Calculated properties

ZnMg₂S₂Se (I4mm) | DD-r²SCANH | computed energy gap 2.39 eV